formula; space group; system; method; calculated band-gap energy [eV]
Mg2As2O7; C2/m; fixed Mg2Ta2O7 cell; DD-r²SCANH; 6.04
Mg2Y6N; Fm-3m; under biaxial strain of -0.8% in the (001) plane; DFT-LDA; 0.00